First-principles data

Task: estimate the TASK result for a V_O–F pair near the orthorhombic HfO2(100)/amorphous SiO2 heterointerface (at a depth of 0.7 Å in orthorhombic HfO2, measured from interface 1) (remark: one site in one model; shallow levels aren't counted).
Answer: favored charge state at EF = EV of orthorhombic HfO2 1 e and lowest-formation-energy charge state at the CBM of orthorhombic HfO2 -1 e